Compound; Symmetry; Functional; Average Bader volume of Y [Å^3]; Average Bader volume of Pd [Å^3]; Average Bader volume of Zn [Å^3]
Y2PdZn; P4/mmm; r2SCAN meta-GGA; 16.5; 28.5; 26.4